Relaxed structures from a DFT study of the reaction O-H* + HfCp(NMe2)3 → O-Hf(C5H5)(NMe2)2* + HNMe2 (first ligand exchange) on amorphous HfO2 with 6.7 OH per nm²

They can include metastable forms, forms that only their symmetry keeps from distorting, and reference structures, such as a clean host or a free molecule. Many lattices were held, and may come from another functional. Learned potentials proposed many of the starting structures, and made any amorphous part.

A slab (9 C, 30 H, 29 Hf, 2 N and 63 O atoms), relaxed in r2SCAN+rVV10 with the first 49 atoms held:
133
Lattice="11.0452 0 0 -0.3012 10.8186 0 0 0 32.5" pbc="T T F"
H 3.936 6.808 6
O 4.146 7.474 6.655
H 0.503 1.544 7.021
H 2.618 3.776 7.006
O 1.034 0.885 7.479
O 1.971 3.436 7.627
H 6.892 8.544 7.691
O 1.544 9.102 7.87
O 9.528 8.735 8.066
Hf 3.057 7.979 8.209
H 4.377 10.627 8.22
O 2.018 6.307 8.3
O 4.565 9.685 8.312
O 6.901 8.256 8.61
Hf -0.088 9.996 8.558
O 10.165 4.413 8.75
Hf 2.333 1.742 8.914
O 4.261 1.958 8.916
Hf 1.026 4.792 8.981
H 6.879 6.044 8.958
O 9.872 0.572 9.287
O 6.962 5.309 9.578
O 7.57 2.533 9.751
Hf 8.725 8.243 9.782
O 1.72 0.124 9.932
Hf 5.617 9.168 10.042
O 1.548 3.061 10.13
Hf 8.717 4.309 10.109
O 3.958 7.954 10.117
Hf 5.618 2.347 10.356
O 9.403 6.454 10.39
O 10.53 9.066 10.431
O 5.564 0.263 10.567
Hf 8.797 1.012 10.78
O 7.66 9.826 10.836
O 0.983 5.385 10.872
O 5.046 4.194 10.951
O 6.887 7.56 10.973
O 9.74 2.813 11.216
Hf 6.206 5.764 11.69
O 1.466 8.172 11.661
Hf 0.732 10.249 11.7
Hf -0.152 6.857 11.828
Hf 0.517 3.438 11.92
O 7.726 4.499 11.956
O 4.279 2.08 12.061
O 6.846 1.814 12.203
Hf 3.387 7.977 12.179
O 5.192 9.052 12.168
O 9.963 0.157 12.26
O 0.984 1.475 12.338
O 4.177 6.113 12.331
Hf 5.151 0.301 12.639
O 10.298 5.039 12.596
O 2.798 10.176 12.55
Hf 7.388 8.701 12.737
Hf 4.034 3.996 12.79
O 9.416 8.091 12.795
O 2.086 3.882 13.142
O 6.745 6.891 13.462
O 6.695 10.461 13.478
Hf 7.49 3.132 13.596
O 5.796 4.276 13.613
O 0.46 9.905 13.732
O 0.404 6.868 13.916
Hf 10.793 1.058 13.985
O -0.069 3.155 14.215
O 3.032 8.115 14.242
O 8.87 1.733 14.251
O 4.438 0.167 14.528
Hf 10.239 5.157 14.583
O 8.287 4.714 14.796
Hf 10.174 8.6 14.751
O 7.952 8.766 14.83
Hf 2.274 10.098 14.751
H 5.825 4.919 14.902
O 3.208 5.195 14.975
Hf 7.916 0.139 15.129
O 1.57 1.223 15.066
O 6.585 1.879 15.089
Hf 1.855 3.31 15.129
O 3.902 2.865 15.19
Hf 7.447 6.712 15.363
Hf 1.944 6.8 15.362
O 9.632 10.521 15.39
O 9.482 6.843 15.619
O 0.769 5.047 15.815
O 5.892 5.359 15.839
O 1.011 8.608 15.862
Hf 4.955 1.362 16.12
Hf 4.208 4.584 16.701
O 3.117 10.715 16.699
O 6.245 10.702 16.687
H 7.952 3.413 16.818
O 6.711 7.661 16.985
H 6.151 9.775 16.983
O 2.366 3.556 17.209
O 3.041 6.429 17.152
H 2.49 10.816 17.423
O 5.095 2.856 17.498
H 1.688 4.132 17.584
H 6.134 7.138 17.554
C 8.111 3.42 17.888
H 3.083 6.977 17.939
H 8.292 1.259 18.402
H 7.96 5.596 18.387
O 5.022 5.116 18.577
C 8.284 2.293 18.722
C 8.101 4.573 18.715
H 3.839 0.339 19.289
Hf 6.05 3.274 19.347
H 4.583 5.612 19.272
H 3.608 2.072 19.598
H 5.67 10.124 19.648
C 4.142 1.176 19.942
N 5.581 1.362 19.916
C 8.385 2.747 20.063
C 8.283 4.158 20.056
C 6.247 0.146 20.308
H 7.331 0.255 20.267
H 5.855 6.104 20.668
H 8.505 2.129 20.941
H 8.304 4.8 20.925
H 3.77 0.945 20.954
N 5.366 4.095 21.15
H 5.675 10.667 21.335
C 5.466 5.498 21.496
H 4.497 5.926 21.812
H 5.071 2.275 22.161
H 6.159 5.658 22.342
C 5.102 3.345 22.362
H 4.143 3.639 22.822
H 5.881 3.521 23.127

A slab (11 C, 37 H, 29 Hf, 3 N and 63 O atoms), relaxed in r2SCAN+rVV10 with the first 49 atoms held:
143
Lattice="11.0452 0 0 -0.3012 10.8186 0 0 0 30" pbc="T T F"
H 3.936 6.808 6
O 4.147 7.473 6.655
H 0.503 1.544 7.021
H 2.618 3.776 7.005
O 1.034 0.885 7.479
O 1.971 3.436 7.627
H 6.892 8.544 7.691
O 1.544 9.102 7.87
O 9.528 8.735 8.066
Hf 3.057 7.979 8.209
H 4.377 10.627 8.22
O 2.018 6.307 8.3
O 4.565 9.685 8.312
O 6.901 8.257 8.61
Hf -0.088 9.996 8.559
O 10.165 4.413 8.75
Hf 2.333 1.742 8.914
O 4.261 1.958 8.916
Hf 1.026 4.792 8.981
H 6.879 6.044 8.958
O 9.872 0.572 9.287
O 6.962 5.309 9.578
O 7.571 2.533 9.751
Hf 8.725 8.243 9.782
O 1.72 0.124 9.932
Hf 5.617 9.168 10.042
O 1.548 3.061 10.13
Hf 8.717 4.309 10.109
O 3.958 7.954 10.117
Hf 5.618 2.347 10.356
O 9.403 6.454 10.389
O 10.53 9.066 10.431
O 5.564 0.263 10.567
Hf 8.797 1.012 10.78
O 7.66 9.826 10.836
O 0.983 5.385 10.872
O 5.046 4.194 10.951
O 6.887 7.56 10.973
O 9.74 2.813 11.216
Hf 6.206 5.764 11.69
O 1.466 8.172 11.661
Hf 0.733 10.249 11.7
Hf -0.152 6.857 11.828
Hf 0.517 3.438 11.92
O 7.726 4.499 11.956
O 4.279 2.079 12.061
O 6.846 1.814 12.203
Hf 3.387 7.977 12.179
O 5.192 9.052 12.168
O 9.981 0.169 12.25
O 1.004 1.492 12.348
O 4.181 6.126 12.351
Hf 5.138 0.295 12.64
O 10.281 5.044 12.586
O 2.797 10.188 12.558
Hf 7.384 8.699 12.742
Hf 4.043 3.955 12.812
O 9.411 8.103 12.805
O 2.074 4.036 13.132
O 6.761 6.886 13.446
O 6.704 10.474 13.47
Hf 7.475 3.155 13.583
O 5.81 4.322 13.59
O 0.452 9.913 13.731
O 0.409 6.867 13.917
Hf 10.786 1.063 13.983
O -0.059 3.163 14.189
O 8.859 1.747 14.256
O 3.015 8.117 14.25
O 4.476 0.128 14.546
Hf 10.256 5.165 14.571
O 8.292 4.715 14.836
Hf 10.169 8.611 14.751
Hf 2.273 10.111 14.752
O 3.876 2.798 14.86
H 5.642 5.051 14.932
O 7.906 8.75 14.863
Hf 7.879 0.165 15.128
O 1.543 1.227 15.065
O 6.582 1.941 15.111
Hf 1.878 3.335 15.084
O 3.219 5.207 15.189
Hf 7.46 6.65 15.336
Hf 1.939 6.804 15.381
O 9.596 10.525 15.386
O 9.495 6.845 15.606
O 0.756 5.033 15.825
O 5.789 5.479 15.835
O 0.985 8.627 15.866
Hf 4.869 1.523 16.035
O 3.083 10.796 16.67
O 6.149 10.765 16.654
H 5.85 9.876 16.888
Hf 4.157 4.798 17.025
O 2.451 3.39 17.1
H 9.062 2.026 17.213
H 7.288 3.623 17.171
O 7.028 7.382 17.206
H 9.609 4.279 17.27
O 2.936 6.599 17.255
H 2.736 0.101 17.371
O 5.112 3.01 17.503
H 7.634 8.021 17.592
H 1.764 3.713 17.693
H 7.565 1.413 18.013
H 8.508 5.498 17.961
H 6.204 6.238 18.044
H 2.856 7.154 18.034
C 8.363 2.152 18.057
N 7.791 3.509 18.056
C 8.891 4.483 18.075
O 5.583 5.535 18.364
H 4.059 1.261 18.702
H 4.872 10.707 18.826
H 8.926 1.998 18.981
H 9.429 4.408 19.023
C 4.737 0.738 19.374
H 2.823 2.444 19.413
N 3.663 4.391 19.441
Hf 5.829 3.712 19.487
H 1.659 3.735 19.743
H 2.237 5.922 19.746
H 3.94 6.458 19.763
N 5.748 1.632 19.894
C 2.7 3.4 19.914
H 6.73 10.788 20.041
C 3.262 5.655 20.054
H 4.124 0.305 20.187
H 8.129 5.827 20.196
C 6.654 0.8 20.664
C 7.448 5.218 20.77
H 7.523 1.345 21.028
H 2.786 3.236 21.001
H 5.711 6.568 20.988
H 8.573 3.311 21.076
C 7.672 3.891 21.226
H 3.245 5.605 21.154
C 6.178 5.621 21.211
H 6.158 0.331 21.533
C 5.598 4.547 21.92
C 6.532 3.493 21.956
H 6.375 2.542 22.438
H 4.618 4.532 22.376

A slab (11 C, 37 H, 29 Hf, 3 N and 63 O atoms), relaxed in r2SCAN+rVV10 with the first 49 atoms held:
143
Lattice="11.0452 0 0 -0.3012 10.8186 0 0 0 30" pbc="T T F"
H 3.936 6.808 6
O 4.147 7.473 6.655
H 0.503 1.544 7.021
H 2.618 3.776 7.005
O 1.034 0.885 7.479
O 1.971 3.436 7.627
H 6.892 8.544 7.691
O 1.544 9.102 7.87
O 9.528 8.735 8.066
Hf 3.057 7.979 8.209
H 4.377 10.627 8.22
O 2.018 6.307 8.3
O 4.565 9.685 8.312
O 6.901 8.257 8.61
Hf -0.088 9.996 8.559
O 10.165 4.413 8.75
Hf 2.333 1.742 8.914
O 4.261 1.958 8.916
Hf 1.026 4.792 8.981
H 6.879 6.044 8.958
O 9.872 0.572 9.287
O 6.962 5.309 9.578
O 7.571 2.533 9.751
Hf 8.725 8.243 9.782
O 1.72 0.124 9.932
Hf 5.617 9.168 10.042
O 1.548 3.061 10.13
Hf 8.717 4.309 10.109
O 3.958 7.954 10.117
Hf 5.618 2.347 10.356
O 9.403 6.454 10.389
O 10.53 9.066 10.431
O 5.564 0.263 10.567
Hf 8.797 1.012 10.78
O 7.66 9.826 10.836
O 0.983 5.385 10.872
O 5.046 4.194 10.951
O 6.887 7.56 10.973
O 9.74 2.813 11.216
Hf 6.206 5.764 11.69
O 1.466 8.172 11.661
Hf 0.733 10.249 11.7
Hf -0.152 6.857 11.828
Hf 0.517 3.438 11.92
O 7.726 4.499 11.956
O 4.279 2.079 12.061
O 6.846 1.814 12.203
Hf 3.387 7.977 12.179
O 5.192 9.052 12.168
O 9.973 0.182 12.262
O 1.007 1.495 12.361
O 4.179 6.136 12.353
Hf 5.151 0.307 12.644
O 10.282 5.044 12.602
O 2.784 10.183 12.574
Hf 7.383 8.702 12.742
Hf 4.038 3.947 12.803
O 9.416 8.108 12.804
O 2.06 4.096 13.145
O 6.775 6.892 13.452
O 6.697 10.472 13.479
Hf 7.442 3.169 13.593
O 5.796 4.368 13.603
O 0.441 9.914 13.735
O 0.402 6.855 13.926
Hf 10.771 1.068 13.998
O -0.044 3.155 14.186
O 8.84 1.772 14.301
O 3.012 8.094 14.254
O 4.466 0.08 14.555
O 3.837 2.748 14.609
Hf 10.258 5.145 14.592
Hf 10.151 8.621 14.747
O 8.289 4.727 14.849
Hf 2.253 10.085 14.758
O 7.917 8.759 14.852
O 6.482 1.92 15.002
H 5.61 5.134 15.01
Hf 7.845 0.193 15.144
O 1.538 1.215 15.094
Hf 1.9 3.331 15.064
O 3.224 5.161 15.308
Hf 7.483 6.685 15.351
Hf 1.923 6.8 15.374
O 9.577 10.534 15.387
O 9.515 6.85 15.621
O 0.779 4.984 15.845
Hf 4.731 1.561 15.935
O 5.778 5.596 15.89
O 0.991 8.624 15.861
O 6.451 0.121 16.713
O 3.099 10.795 16.708
O 2.907 3.074 16.975
H 6.34 3.383 17.038
Hf 4.174 4.961 17.125
H 5.926 10.082 17.096
O 5.408 3.19 17.201
O 2.881 6.692 17.239
O 7.062 7.49 17.197
H 2.742 0.1 17.4
H 7.771 7.932 17.672
H 2.435 2.829 17.778
H 2.966 7.335 17.946
H 6.054 6.656 18.044
O 5.341 6.064 18.436
H 4.354 8.952 18.767
H 7.527 5.356 18.948
H 1.565 5.492 19.105
H 1.532 3.729 19.215
H 3.67 2.475 19.262
N 3.479 4.614 19.338
H 1.95 7.844 19.372
C 2.037 4.638 19.592
H 8.605 6.588 19.639
C 4.033 8.594 19.738
H 5.094 3.324 19.847
C 3.999 3.341 19.863
C 7.894 5.777 19.885
C 2.792 7.986 20.038
H 8.485 4.998 20.4
Hf 4.755 6.205 20.467
H 1.815 4.674 20.67
N 6.809 6.237 20.72
H 3.667 3.174 20.893
C 4.789 8.65 20.935
H 5.786 9.054 21.037
C 2.786 7.649 21.407
H 8.009 7.607 21.805
H 6.477 4.095 21.864
H 1.959 7.194 21.931
C 7.352 6.735 21.969
C 4.014 8.069 21.969
N 4.636 5.062 22.219
H 7.961 5.971 22.48
H 5.223 3.045 22.554
C 5.638 4.068 22.561
H 6.559 7.029 22.661
H 2.794 5.705 23.039
H 4.31 7.955 23.002
H 3.084 3.967 23.172
C 3.572 4.959 23.196
H 6.029 4.237 23.579
H 3.958 5.084 24.222

A slab (11 C, 37 H, 29 Hf, 3 N and 63 O atoms), relaxed in r2SCAN+rVV10 with the first 49 atoms held:
143
Lattice="11.0452 0 0 -0.3012 10.8186 0 0 0 30" pbc="T T F"
H 3.936 6.808 6
O 4.147 7.473 6.655
H 0.503 1.544 7.021
H 2.618 3.776 7.005
O 1.034 0.885 7.479
O 1.971 3.436 7.627
H 6.892 8.544 7.691
O 1.544 9.102 7.87
O 9.528 8.735 8.066
Hf 3.057 7.979 8.209
H 4.377 10.627 8.22
O 2.018 6.307 8.3
O 4.565 9.685 8.312
O 6.901 8.257 8.61
Hf -0.088 9.996 8.559
O 10.165 4.413 8.75
Hf 2.333 1.742 8.914
O 4.261 1.958 8.916
Hf 1.026 4.792 8.981
H 6.879 6.044 8.958
O 9.872 0.572 9.287
O 6.962 5.309 9.578
O 7.571 2.533 9.751
Hf 8.725 8.243 9.782
O 1.72 0.124 9.932
Hf 5.617 9.168 10.042
O 1.548 3.061 10.13
Hf 8.717 4.309 10.109
O 3.958 7.954 10.117
Hf 5.618 2.347 10.356
O 9.403 6.454 10.389
O 10.53 9.066 10.431
O 5.564 0.263 10.567
Hf 8.797 1.012 10.78
O 7.66 9.826 10.836
O 0.983 5.385 10.872
O 5.046 4.194 10.951
O 6.887 7.56 10.973
O 9.74 2.813 11.216
Hf 6.206 5.764 11.69
O 1.466 8.172 11.661
Hf 0.733 10.249 11.7
Hf -0.152 6.857 11.828
Hf 0.517 3.438 11.92
O 7.726 4.499 11.956
O 4.279 2.079 12.061
O 6.846 1.814 12.203
Hf 3.387 7.977 12.179
O 5.192 9.052 12.168
O 9.974 0.166 12.255
O 0.997 1.484 12.348
O 4.18 6.121 12.341
O 2.793 10.183 12.549
Hf 5.145 0.298 12.64
O 10.288 5.042 12.587
Hf 7.386 8.697 12.742
Hf 4.034 3.972 12.811
O 9.413 8.101 12.811
O 2.068 3.965 13.133
O 6.768 6.885 13.45
O 6.704 10.464 13.48
Hf 7.492 3.142 13.585
O 5.815 4.312 13.58
O 0.459 9.914 13.734
O 0.409 6.869 13.913
Hf 10.795 1.061 13.986
O -0.062 3.161 14.206
O 8.872 1.739 14.255
O 3.024 8.123 14.251
O 4.46 0.119 14.532
Hf 10.259 5.161 14.571
O 8.302 4.726 14.809
H 5.754 5.008 14.818
Hf 10.178 8.612 14.756
Hf 2.279 10.108 14.758
O 7.916 8.748 14.874
O 3.884 2.85 14.952
O 3.214 5.219 15.023
Hf 7.893 0.165 15.132
O 1.563 1.229 15.078
O 6.583 1.91 15.063
Hf 1.874 3.324 15.103
Hf 7.485 6.668 15.345
Hf 1.942 6.81 15.375
O 9.609 10.523 15.386
O 9.51 6.846 15.625
O 0.767 5.049 15.82
O 5.839 5.449 15.752
O 0.999 8.628 15.863
Hf 4.905 1.47 16.059
O 6.53 0.013 16.731
O 3.129 10.773 16.707
Hf 4.231 4.686 16.767
H 5.989 9.964 17.083
O 2.387 3.59 17.183
O 2.939 6.452 17.216
O 6.903 7.326 17.202
H 7.813 3.466 17.349
H 2.805 0.079 17.428
O 4.982 2.923 17.421
H 1.685 4.199 17.454
H 7.477 7.876 17.744
H 3.205 7.065 17.908
H 7.824 5.106 18.024
H 5.838 6.347 17.979
C 7.922 4.047 18.273
O 5.265 5.612 18.358
H 6.076 3.398 18.647
H 8.921 3.875 18.678
H 4.794 8.596 18.778
H 7.633 1.662 19.13
N 6.886 3.645 19.257
H 7.098 8.958 19.513
H 3.796 2.984 19.685
H 2.64 5.395 19.731
H 3.727 7.639 19.832
C 4.636 8.249 19.819
C 7.264 2.367 19.886
N 5.775 7.514 20.324
H 6.389 1.921 20.359
Hf 5.789 5.433 20.408
H 4.427 9.149 20.422
C 3.869 3.702 20.493
H 9.02 4.482 20.513
C 3.262 4.98 20.513
C 6.897 8.415 20.458
H 8.037 2.518 20.641
H 7.803 7.873 20.734
H 6.712 9.198 21.215
C 8.857 5.007 21.45
H 9.591 5.83 21.497
N 7.506 5.505 21.556
C 4.61 3.559 21.69
C 3.649 5.635 21.705
H 5.196 2.7 21.986
H 3.361 6.63 22.012
H 9.108 4.318 22.275
C 4.478 4.748 22.438
C 7.378 6.233 22.81
H 6.408 6.732 22.889
H 8.146 7.018 22.895
H 4.933 4.946 23.398
H 7.499 5.567 23.681

A slab (11 C, 37 H, 29 Hf, 3 N and 63 O atoms), relaxed in r2SCAN+rVV10 with the first 49 atoms held:
143
Lattice="11.0452 0 0 -0.3012 10.8186 0 0 0 30" pbc="T T F"
H 3.936 6.808 6
O 4.147 7.473 6.655
H 0.503 1.544 7.021
H 2.618 3.776 7.005
O 1.034 0.885 7.479
O 1.971 3.436 7.627
H 6.892 8.544 7.691
O 1.544 9.102 7.87
O 9.528 8.735 8.066
Hf 3.057 7.979 8.209
H 4.377 10.627 8.22
O 2.018 6.307 8.3
O 4.565 9.685 8.312
O 6.901 8.257 8.61
Hf -0.088 9.996 8.559
O 10.165 4.413 8.75
Hf 2.333 1.742 8.914
O 4.261 1.958 8.916
Hf 1.026 4.792 8.981
H 6.879 6.044 8.958
O 9.872 0.572 9.287
O 6.962 5.309 9.578
O 7.571 2.533 9.751
Hf 8.725 8.243 9.782
O 1.72 0.124 9.932
Hf 5.617 9.168 10.042
O 1.548 3.061 10.13
Hf 8.717 4.309 10.109
O 3.958 7.954 10.117
Hf 5.618 2.347 10.356
O 9.403 6.454 10.389
O 10.53 9.066 10.431
O 5.564 0.263 10.567
Hf 8.797 1.012 10.78
O 7.66 9.826 10.836
O 0.983 5.385 10.872
O 5.046 4.194 10.951
O 6.887 7.56 10.973
O 9.74 2.813 11.216
Hf 6.206 5.764 11.69
O 1.466 8.172 11.661
Hf 0.733 10.249 11.7
Hf -0.152 6.857 11.828
Hf 0.517 3.438 11.92
O 7.726 4.499 11.956
O 4.279 2.079 12.061
O 6.846 1.814 12.203
Hf 3.387 7.977 12.179
O 5.192 9.052 12.168
O 9.958 0.164 12.264
O 0.978 1.477 12.337
O 4.172 6.111 12.328
O 2.797 10.178 12.55
Hf 5.151 0.3 12.633
O 10.3 5.034 12.588
Hf 7.381 8.694 12.741
Hf 4.02 4.006 12.765
O 9.407 8.087 12.79
O 2.083 3.865 13.163
O 6.729 6.884 13.462
O 6.691 10.459 13.477
Hf 7.482 3.127 13.607
O 5.774 4.241 13.601
O 0.453 9.905 13.728
O 0.391 6.873 13.914
Hf 10.797 1.063 13.989
O -0.069 3.159 14.247
O 3.019 8.111 14.237
O 8.867 1.732 14.273
O 4.437 0.151 14.532
Hf 10.236 5.157 14.573
Hf 10.162 8.591 14.746
O 8.287 4.706 14.786
O 7.94 8.758 14.831
Hf 2.255 10.089 14.757
H 5.79 4.878 14.901
O 3.196 5.184 15.007
Hf 7.911 0.125 15.131
O 1.579 1.224 15.062
O 6.568 1.857 15.086
Hf 1.864 3.344 15.179
O 3.897 2.854 15.31
Hf 7.422 6.69 15.373
Hf 1.94 6.801 15.376
O 9.628 10.514 15.381
O 9.467 6.837 15.625
O 0.753 5.065 15.824
O 5.877 5.324 15.821
O 0.995 8.62 15.856
Hf 4.935 1.332 16.096
O 3.126 10.682 16.709
O 6.264 10.703 16.718
H 9.008 2.695 16.798
Hf 4.205 4.667 16.802
O 6.688 7.615 16.99
H 6.167 9.775 17.009
O 3.038 6.5 17.128
O 2.377 3.594 17.254
H 0.75 0.788 17.369
H 9.004 5.284 17.434
H 2.535 10.721 17.469
O 5.12 2.825 17.596
H 6.108 7.092 17.569
H 10.072 0.829 17.713
C 8.652 3.109 17.734
H 1.691 4.071 17.754
H 3.276 6.977 17.928
C 8.628 4.482 18.055
C 0.005 0.722 18.179
H 5.865 2.892 18.209
H 0.855 6.857 18.41
O 4.945 5.539 18.476
H 10.174 6.53 18.545
H -0.238 10.521 18.595
C 8.121 2.392 18.839
H 8.016 1.317 18.912
H 5.653 5.12 18.975
C 0.076 6.465 19.079
N 0.226 1.724 19.202
H 2.354 1.689 19.175
C 8.084 4.629 19.353
N 0.373 5.111 19.512
H 2.474 5.468 19.584
Hf 10.253 3.422 19.723
C 1.507 1.476 19.849
C 7.758 3.335 19.838
H 7.964 5.564 19.887
H 0.025 7.15 19.944
H 1.578 0.424 20.17
C 1.651 5.109 20.218
H 1.921 4.107 20.559
H 1.624 2.091 20.746
H 7.338 3.103 20.808
H 1.613 5.761 21.107
H 10.256 1.147 21.807
N 10.327 3.244 21.755
H 10.351 5.32 22.076
C 10.13 2.003 22.475
C 10.195 4.39 22.632
H 9.124 1.94 22.926
H 9.197 4.439 23.102
H 10.855 1.901 23.299
H -0.112 4.358 23.449

A slab (11 C, 37 H, 29 Hf, 3 N and 63 O atoms), relaxed in r2SCAN+rVV10 with the first 49 atoms held:
143
Lattice="11.0452 0 0 -0.3012 10.8186 0 0 0 30" pbc="T T F"
H 3.936 6.808 6
O 4.146 7.474 6.655
H 0.503 1.544 7.021
H 2.618 3.776 7.006
O 1.034 0.885 7.479
O 1.971 3.436 7.627
H 6.892 8.544 7.691
O 1.544 9.102 7.87
O 9.528 8.735 8.066
Hf 3.057 7.979 8.209
H 4.377 10.627 8.22
O 2.018 6.307 8.3
O 4.565 9.685 8.312
O 6.901 8.256 8.61
Hf -0.088 9.996 8.558
O 10.165 4.413 8.75
Hf 2.333 1.742 8.914
O 4.261 1.958 8.916
Hf 1.026 4.792 8.981
H 6.879 6.044 8.958
O 9.872 0.572 9.287
O 6.962 5.309 9.578
O 7.57 2.533 9.751
Hf 8.725 8.243 9.782
O 1.72 0.124 9.932
Hf 5.617 9.168 10.042
O 1.548 3.061 10.13
Hf 8.717 4.309 10.109
O 3.958 7.954 10.117
Hf 5.618 2.347 10.356
O 9.403 6.454 10.39
O 10.53 9.066 10.431
O 5.564 0.263 10.567
Hf 8.797 1.012 10.78
O 7.66 9.826 10.836
O 0.983 5.385 10.872
O 5.046 4.194 10.951
O 6.887 7.56 10.973
O 9.74 2.813 11.216
Hf 6.206 5.764 11.69
O 1.466 8.172 11.661
Hf 0.732 10.249 11.7
Hf -0.152 6.857 11.828
Hf 0.517 3.438 11.92
O 7.726 4.499 11.956
O 4.279 2.08 12.061
O 6.846 1.814 12.203
Hf 3.387 7.977 12.179
O 5.192 9.052 12.168
O 9.968 0.161 12.257
O 0.987 1.48 12.342
O 4.175 6.112 12.33
O 2.794 10.175 12.546
Hf 5.154 0.299 12.63
O 10.302 5.038 12.598
Hf 7.386 8.704 12.737
Hf 4.032 3.998 12.783
O 9.41 8.088 12.791
O 2.085 3.896 13.157
O 6.73 6.895 13.458
O 6.695 10.465 13.478
Hf 7.493 3.132 13.596
O 5.791 4.262 13.602
O 0.453 9.905 13.73
O 0.388 6.872 13.926
Hf 10.799 1.064 13.991
O 8.87 1.73 14.238
O -0.064 3.16 14.233
O 3.02 8.112 14.241
O 4.438 0.136 14.522
Hf 10.236 5.155 14.586
Hf 10.164 8.594 14.75
O 8.282 4.724 14.771
O 7.951 8.769 14.824
Hf 2.255 10.084 14.754
H 5.822 4.864 14.917
O 3.22 5.205 15.021
Hf 7.92 0.142 15.13
O 1.578 1.227 15.068
O 6.585 1.877 15.097
O 3.907 2.857 15.213
Hf 1.871 3.329 15.152
Hf 7.421 6.709 15.354
Hf 1.941 6.8 15.379
O 9.633 10.521 15.389
O 9.461 6.841 15.64
O 0.766 5.055 15.825
O 5.911 5.301 15.844
O 0.999 8.621 15.859
Hf 4.924 1.347 16.063
O 3.11 10.708 16.704
O 6.214 10.668 16.665
Hf 4.212 4.673 16.805
O 6.6 7.675 16.915
H 6.105 9.723 16.906
H 7.655 3.786 17.001
O 2.381 3.571 17.235
O 2.963 6.452 17.176
H 2.477 10.813 17.421
H 6.018 7.152 17.492
O 5.07 2.82 17.553
C 8.444 3.387 17.627
H 1.688 4.138 17.598
H 7.891 1.225 17.777
C 8.582 2.027 18.012
H 3.193 6.924 17.982
H 9.706 5.166 18.099
C 9.514 4.107 18.208
H 5.53 2.769 18.436
O 4.948 5.554 18.472
H 8.02 6.341 18.731
C 9.733 1.913 18.831
C 10.304 3.201 18.955
H 5.689 5.207 18.988
H 10.097 1.004 19.291
H 5.117 0.632 19.402
H 0.142 3.454 19.525
H 6.86 0.484 19.674
C 7.797 6.464 19.789
H 6.917 7.12 19.855
C 5.947 0.95 20.055
N 6.065 2.404 20.103
H 3.966 2.71 20.084
Hf 7.984 3.226 20.074
H 8.639 6.994 20.264
N 7.541 5.189 20.436
C 4.854 2.977 20.679
H 4.911 4.065 20.711
H 5.751 0.533 21.055
H 10.829 2.264 21.391
H 4.684 2.604 21.703
N 8.761 2.396 21.787
C 7.078 5.421 21.799
H 6.14 5.997 21.803
C 10.109 2.035 22.176
H 6.885 4.481 22.328
H 10.185 0.959 22.405
H 7.819 5.983 22.388
H 6.809 2.26 22.596
C 7.849 2.065 22.871
H 7.922 0.999 23.139
H 10.421 2.576 23.084
H 8.072 2.644 23.782
